First-principles data

According to DFT (r2SCAN), the (10$\bar{1}$) TiAl$_{2}$Ca$_{3}$O$_{8}$ surface (P2$_{1}$) (CaAl termination above O) has a surface energy σ of 1.9 J m⁻².